DFT results

the gas-phase ion-pair dissociation e⁻ + BBr3(CO) → BBr2(CO)⁺ + Br⁻ + e⁻ was studied in PBE0-D3(BJ)//ωB97X-D3(BJ) (remark: not checked against measurements), where its thermochemical threshold energy at 0 K equals 7.39 eV.